F in the symmetric tilt Σ3(111)/[1$\bar{1}$0] GB of fcc Rh, 1 solute atom per 0.75 nm² by r2SCAN meta-GGA (remark: this method missed its lab check) => impurity segregation energy from substitutional solution in bulk rhodium, energetically most favourable site (negative if bound) -0.17 eV